At the r2SCAN level, an O atom (of a hydroxyl; neighbours Zn at 2.12 Å (which has 5 O), In at 2.24 Å (6 O), In at 2.31 Å (6 O); H at 0.996 Å; 1.0 Å from the defect) at interstitial H (charge -1; as a hydroxyl; nearest metals In at 2.3 Å, In at 2.5 Å, Zn at 2.5 Å, In at 2.6 Å and In at 2.8 Å) in amorphous indium gallium zinc oxide with an atomic ratio of In:Ga:Zn = 4:2:3 (remark: not checked against measurements; a learned potential made the glass; metals trap two of the electrons, and in HSE06 such forms are almost never as stable as charge +1; without the cell's charged background, about 0.2 eV higher per unit of positive charge; with the core hole its sign may differ) shows an initial-state contribution to the O 1s binding energy shift from the average over O atoms in the defect-free film of 0.56 eV and an O 1s binding energy shift without final-state effects, relative to the same atom in the absence of the defect of 1.11 eV.
At the r2SCAN level, an O atom (bonded to 1 In, 1 Ga and 1 Zn; to 2 In, 1 Ga and 1 Zn without the defect; 3.58 Å from the defect) at an O vacancy (charge +2; the missing O was bonded to 1 In, 1 Ga and 1 Zn; nearest metals In at 2.8 Å, Zn at 2.9 Å, Ga at 3.1 Å, In at 3.3 Å and Ga at 3.5 Å) in amorphous In-Ga-Zn oxide (In:Ga:Zn = 2:3:1) (remark: not checked against measurements; a learned potential made the glass; includes a lasting rearrangement of the glass; without the cell's charged background, about 0.2 eV higher per unit of positive charge; with the core hole its sign may differ) shows an initial-state contribution to the O 1s binding energy shift from the average over O atoms in the defect-free film of -0.05 eV and an O 1s binding energy shift without final-state effects, relative to the same atom in the absence of the defect of 0.28 eV.
At the r2SCAN level, an O atom (bonded to 1 In and 2 Ga; 3.73 Å from the defect) at interstitial H (charge +1; as a hydroxyl; nearest metals Zn at 2.4 Å, Zn at 2.5 Å, In at 2.6 Å, In at 2.8 Å and Ga at 3.3 Å) in amorphous InGaZnO4 cooled from the melt at 3 K/ps (remark: not checked against measurements; a learned potential made the glass; without the cell's charged background, about 0.2 eV higher per unit of positive charge; with the core hole its sign may differ) shows an initial-state contribution to the O 1s binding energy shift from the average over O atoms in the defect-free film of 0.12 eV and an O 1s binding energy shift without final-state effects, relative to the same atom in the absence of the defect of 0.18 eV.
At the r2SCAN level, an O atom (bonded to 1 In and 3 Zn; 3.47 Å from the defect) at interstitial H (charge -1; as a hydroxyl; nearest metals Zn at 2.4 Å, Zn at 2.5 Å, In at 2.6 Å, In at 2.6 Å and In at 2.8 Å) in amorphous indium zinc oxide with an atomic In:Zn ratio of 1:2 (remark: not checked against measurements; a learned potential made the glass; it may ionize in a larger cell; metals trap two of the electrons, and in HSE06 such forms are almost never as stable as charge +1; includes a lasting rearrangement of the glass; without the cell's charged background, about 0.2 eV higher per unit of positive charge; with the core hole its sign may differ) shows an initial-state contribution to the O 1s binding energy shift from the average over O atoms in the defect-free film of -0.01 eV and an O 1s binding energy shift without final-state effects, relative to the same atom in the absence of the defect of -0.14 eV.
At the r2SCAN level, an O atom (neighbours In at 2.07 Å (which has 5 O), In at 2.15 Å (6 O), In at 2.19 Å (6 O)) in amorphous indium gallium zinc oxide with an atomic ratio of In:Ga:Zn = 10:1:1 (quenched sample no. 2, free of defects) (remark: not checked against measurements; a learned potential made the glass) shows an initial-state contribution to the O 1s binding energy shift from the average over O atoms in the defect-free film of -0.44 eV.
According to r2SCAN, an O atom (neighbours Ga at 1.86 Å (which has 5 O), Ga at 2.05 Å (5 O), In at 2.13 Å (5 O); 1.92 Å from the defect) at an O vacancy (charge +2; the missing O was bonded to 3 Ga; nearest metals Ga at 1.8 Å, Ga at 2.1 Å, Ga at 2.3 Å, In at 2.8 Å and Ga at 3.3 Å) in amorphous In-Ga-Zn oxide (In:Ga:Zn = 1:4:1) (remark: not checked against measurements; a learned potential made the glass; includes a lasting rearrangement of the glass; without the cell's charged background, about 0.2 eV higher per unit of positive charge; with the core hole its sign may differ) has an initial-state contribution to the O 1s binding energy shift from the average over O atoms in the defect-free film of 0.07 eV and an O 1s binding energy shift without final-state effects, relative to the same atom in the absence of the defect of 0.82 eV.
At the r2SCAN level, an O atom (bonded to 3 Zn; 3.91 Å from the defect) at interstitial H (charge -1; as a hydroxyl; nearest metals Zn at 2.4 Å, Zn at 2.4 Å, Zn at 2.4 Å, Ga at 2.9 Å and Zn at 2.9 Å) in amorphous Ga-Zn oxide (Ga:Zn = 1:5) (remark: not checked against measurements; a learned potential made the glass; metals trap two of the electrons, and in HSE06 such forms are almost never as stable as charge +1; without the cell's charged background, about 0.2 eV higher per unit of positive charge; with the core hole its sign may differ) shows an initial-state contribution to the O 1s binding energy shift from the average over O atoms in the defect-free film of -0.22 eV and an O 1s binding energy shift without final-state effects, relative to the same atom in the absence of the defect of 0.14 eV.
At the r2SCAN level, an O atom (bonded to 1 In, 1 Ga and 2 Zn; 3.38 Å from the defect) at an O vacancy (charge 0; the missing O was bonded to 4 Zn; nearest metals Zn at 1.5 Å, Zn at 1.8 Å, Zn at 1.9 Å, Zn at 2.8 Å and Zn at 3.3 Å) in amorphous indium gallium zinc oxide with an atomic ratio of In:Ga:Zn = 1:1:4 (remark: not checked against measurements; a learned potential made the glass; with the core hole its sign may differ) shows an initial-state contribution to the O 1s binding energy shift from the average over O atoms in the defect-free film of 0.25 eV and an O 1s binding energy shift without final-state effects, relative to the same atom in the absence of the defect of 0.15 eV.
At the r2SCAN level, an O atom (neighbours Ga at 1.83 Å (which has 4 O), In at 2.24 Å (6 O), In at 2.24 Å (6 O)) in amorphous indium gallium zinc oxide with an atomic ratio of In:Ga:Zn = 2:2:1 (quenched sample no. 2, free of defects) (remark: not checked against measurements; a learned potential made the glass) shows an initial-state contribution to the O 1s binding energy shift from the average over O atoms in the defect-free film of 0.13 eV.
At the r2SCAN level, an O atom (bonded to 3 In and 1 Zn; 3.26 Å from the defect) at an O vacancy holding one H (charge +1; as H on metal; the missing O was bonded to 2 In and 2 Zn; nearest metals Zn at 1.9 Å, In at 2.0 Å, In at 2.2 Å, Zn at 2.4 Å and Zn at 3.0 Å) in amorphous In-Ga-Zn oxide (In:Ga:Zn = 5:1:6) (remark: not checked against measurements; a learned potential made the glass; without the cell's charged background, about 0.2 eV higher per unit of positive charge; with the core hole its sign may differ) shows an initial-state contribution to the O 1s binding energy shift from the average over O atoms in the defect-free film of 0.44 eV and an O 1s binding energy shift without final-state effects, relative to the same atom in the absence of the defect of 0.07 eV.
At the r2SCAN level, an O atom (bonded to 1 In, 1 Ga and 2 Zn; 3.23 Å from the defect) at an O vacancy holding one H (charge +1; as H on metal; the missing O was bonded to 1 Ga and 3 Zn; nearest metals Ga at 1.7 Å, Zn at 2.1 Å, Zn at 2.4 Å, Zn at 2.8 Å and Zn at 3.3 Å) in amorphous indium gallium zinc oxide with an atomic ratio of In:Ga:Zn = 1:3:6 (remark: not checked against measurements; a learned potential made the glass; without the cell's charged background, about 0.2 eV higher per unit of positive charge; with the core hole its sign may differ) shows an initial-state contribution to the O 1s binding energy shift from the average over O atoms in the defect-free film of 0.12 eV and an O 1s binding energy shift without final-state effects, relative to the same atom in the absence of the defect of 0.18 eV.
At the r2SCAN level, an O atom (bonded to 2 In, 1 Ga and 1 Zn; to 1 In, 1 Ga and 1 Zn without the defect; 3.07 Å from the defect) at an O vacancy (charge +2; the missing O was bonded to 2 In and 1 Ga; nearest metals In at 2.2 Å, In at 2.5 Å, Ga at 3.0 Å, Ga at 3.1 Å and In at 3.3 Å) in amorphous In-Ga-Zn oxide (In:Ga:Zn = 3:1:2) (remark: not checked against measurements; a learned potential made the glass; includes a lasting rearrangement of the glass; without the cell's charged background, about 0.2 eV higher per unit of positive charge; with the core hole its sign may differ) shows an initial-state contribution to the O 1s binding energy shift from the average over O atoms in the defect-free film of 0.07 eV and an O 1s binding energy shift without final-state effects, relative to the same atom in the absence of the defect of 0.32 eV.
According to r2SCAN, an O atom (neighbours Ga at 1.87 Å (which has 4 O), Ga at 1.91 Å (4 O), Zn at 2.00 Å (4 O), Zn at 2.38 Å (5 O)) in amorphous Ga-Zn oxide (Ga:Zn = 1:2) (defect-free, quenched sample 2) (remark: not checked against measurements; a learned potential made the glass) has an initial-state contribution to the O 1s binding energy shift from the average over O atoms in the defect-free film of 0.28 eV.
According to r2SCAN, an O atom (bonded to 2 Ga and 1 Zn; 3.96 Å from the defect) at an O vacancy (charge +2; the missing O was bonded to 1 In, 1 Ga and 2 Zn; nearest metals In at 2.4 Å, Zn at 2.5 Å, Zn at 2.8 Å, Ga at 3.0 Å and Ga at 3.3 Å) in amorphous indium gallium zinc oxide with an atomic ratio of In:Ga:Zn = 1:3:2 (remark: not checked against measurements; a learned potential made the glass; without the cell's charged background, about 0.2 eV higher per unit of positive charge; with the core hole its sign may differ) has an initial-state contribution to the O 1s binding energy shift from the average over O atoms in the defect-free film of 0.54 eV and an O 1s binding energy shift without final-state effects, relative to the same atom in the absence of the defect of 0.01 eV.
At the r2SCAN level, an O atom (bonded to 3 In and 1 Zn; 3.33 Å from the defect) at an O vacancy (charge 0; the missing O was bonded to 1 In, 1 Ga and 2 Zn; nearest metals Zn at 1.5 Å, Ga at 1.7 Å, In at 1.9 Å, Zn at 2.6 Å and Zn at 3.6 Å) in amorphous indium gallium zinc oxide with an atomic ratio of In:Ga:Zn = 2:1:2 (remark: not checked against measurements; a learned potential made the glass; with the core hole its sign may differ) shows an initial-state contribution to the O 1s binding energy shift from the average over O atoms in the defect-free film of 0.29 eV and an O 1s binding energy shift without final-state effects, relative to the same atom in the absence of the defect of -0.07 eV.
According to r2SCAN, an O atom (of a hydroxyl; neighbours In at 2.23 Å (which has 6 O), In at 2.28 Å (6 O), In at 2.29 Å (6 O); H at 0.986 Å; 0.99 Å from the defect) at interstitial H (charge +1; as a hydroxyl; nearest metals In at 2.9 Å, In at 2.9 Å, In at 2.9 Å, In at 3.1 Å and In at 3.1 Å) in amorphous In2O3 (remark: not checked against measurements; a learned potential made the glass; without the cell's charged background, about 0.2 eV higher per unit of positive charge; with the core hole its sign may differ) has an initial-state contribution to the O 1s binding energy shift from the average over O atoms in the defect-free film of 1.18 eV and an O 1s binding energy shift without final-state effects, relative to the same atom in the absence of the defect of 1.38 eV.
At the r2SCAN level, an O atom (bonded to 1 In, 1 Ga and 1 Zn; 2.97 Å from the defect) at an O vacancy holding one H (charge +1; as H on metal; the missing O was bonded to 1 In, 1 Ga and 2 Zn; nearest metals Zn at 1.9 Å, Zn at 1.9 Å, In at 2.3 Å, Ga at 2.9 Å and Ga at 3.6 Å) in amorphous indium gallium zinc oxide with an atomic ratio of In:Ga:Zn = 1:1:2 (remark: not checked against measurements; a learned potential made the glass; without the cell's charged background, about 0.2 eV higher per unit of positive charge; with the core hole its sign may differ) shows an initial-state contribution to the O 1s binding energy shift from the average over O atoms in the defect-free film of -0.47 eV and an O 1s binding energy shift without final-state effects, relative to the same atom in the absence of the defect of 0.26 eV.
According to r2SCAN, an O atom (bonded to 3 Ga; 3.84 Å from the defect) at interstitial H (charge -1; as a hydroxyl; nearest metals Ga at 2.4 Å, Ga at 2.4 Å, Ga at 2.8 Å, Ga at 3.2 Å and Ga at 3.4 Å) in amorphous-phase Ga2O3 (remark: not checked against measurements; a learned potential made the glass; metals trap two of the electrons, and in HSE06 such forms are almost never as stable as charge +1; includes a lasting rearrangement of the glass; without the cell's charged background, about 0.2 eV higher per unit of positive charge; with the core hole its sign may differ) has an initial-state contribution to the O 1s binding energy shift from the average over O atoms in the defect-free film of 0.32 eV and an O 1s binding energy shift without final-state effects, relative to the same atom in the absence of the defect of 0.23 eV.
At the r2SCAN level, an O atom (bonded to 1 In and 3 Zn; 2.96 Å from the defect) at interstitial H (charge -1; as H on metal; nearest metals Zn at 1.7 Å, In at 1.8 Å, Zn at 2.7 Å, Zn at 2.8 Å and Zn at 2.8 Å) in amorphous indium zinc oxide with an atomic In:Zn ratio of 1:1 (remark: not checked against measurements; a learned potential made the glass; usually not the lowest form at this charge; without the cell's charged background, about 0.2 eV higher per unit of positive charge; with the core hole its sign may differ) shows an initial-state contribution to the O 1s binding energy shift from the average over O atoms in the defect-free film of 0.25 eV and an O 1s binding energy shift without final-state effects, relative to the same atom in the absence of the defect of -0.14 eV.
At the r2SCAN level, an O atom (bonded to 2 In and 1 Ga; 2.54 Å from the defect) at an O vacancy (charge +2; the missing O was bonded to 3 In; nearest metals In at 1.9 Å, In at 2.3 Å, In at 2.4 Å, In at 3.1 Å and Ga at 3.2 Å) in amorphous In-Ga oxide (In:Ga = 1:1) (remark: not checked against measurements; a learned potential made the glass; without the cell's charged background, about 0.2 eV higher per unit of positive charge; with the core hole its sign may differ) shows an initial-state contribution to the O 1s binding energy shift from the average over O atoms in the defect-free film of -0.21 eV and an O 1s binding energy shift without final-state effects, relative to the same atom in the absence of the defect of 0.28 eV.
According to r2SCAN, an O atom (bonded to 2 Ga and 1 Zn; 3.92 Å from the defect) at interstitial H (charge -1; as a hydroxyl; nearest metals Zn at 2.3 Å, Ga at 2.3 Å, Ga at 2.5 Å, Ga at 3.2 Å and Zn at 3.3 Å) in amorphous gallium zinc oxide with an atomic Ga:Zn ratio of 1:1 (remark: not checked against measurements; a learned potential made the glass; it may ionize in a larger cell; metals trap two of the electrons, and in HSE06 such forms are almost never as stable as charge +1; includes a lasting rearrangement of the glass; without the cell's charged background, about 0.2 eV higher per unit of positive charge; with the core hole its sign may differ) has an initial-state contribution to the O 1s binding energy shift from the average over O atoms in the defect-free film of -0.24 eV and an O 1s binding energy shift without final-state effects, relative to the same atom in the absence of the defect of 0.04 eV.
According to r2SCAN, an O atom (bonded to 1 In, 1 Ga and 1 Zn; 3.83 Å from the defect) at an O vacancy (charge 0; the missing O was bonded to 2 In and 1 Zn; nearest metals In at 1.6 Å, In at 2.3 Å, Ga at 2.8 Å, Zn at 2.9 Å and Ga at 3.4 Å) in amorphous indium gallium zinc oxide with an atomic ratio of In:Ga:Zn = 3:2:1 (remark: not checked against measurements; a learned potential made the glass; with the core hole its sign may differ) has an initial-state contribution to the O 1s binding energy shift from the average over O atoms in the defect-free film of -0.06 eV and an O 1s binding energy shift without final-state effects, relative to the same atom in the absence of the defect of 0.34 eV.
According to r2SCAN, an O atom (bonded to 4 Zn; 2.90 Å from the defect) at interstitial H (charge -1; as H on metal; nearest metals Zn at 1.7 Å, Zn at 1.7 Å, In at 2.6 Å, Zn at 2.8 Å and Zn at 3.0 Å) in amorphous In-Zn oxide (In:Zn = 1:3) (remark: not checked against measurements; a learned potential made the glass; usually not the lowest form at this charge; includes a lasting rearrangement of the glass; without the cell's charged background, about 0.2 eV higher per unit of positive charge; with the core hole its sign may differ) has an initial-state contribution to the O 1s binding energy shift from the average over O atoms in the defect-free film of 0.03 eV and an O 1s binding energy shift without final-state effects, relative to the same atom in the absence of the defect of -0.08 eV.
At the r2SCAN level, an O atom (bonded to 2 In and 1 Ga; 3.69 Å from the defect) at interstitial H (charge -1; as H on metal; nearest metals Ga at 1.5 Å, Ga at 2.2 Å, Ga at 2.8 Å, Ga at 3.1 Å and Ga at 3.7 Å) in amorphous indium gallium oxide with an atomic In:Ga ratio of 1:2 (remark: not checked against measurements; a learned potential made the glass; usually not the lowest form at this charge; includes a lasting rearrangement of the glass; without the cell's charged background, about 0.2 eV higher per unit of positive charge; with the core hole its sign may differ) shows an initial-state contribution to the O 1s binding energy shift from the average over O atoms in the defect-free film of -0.74 eV and an O 1s binding energy shift without final-state effects, relative to the same atom in the absence of the defect of -0.15 eV.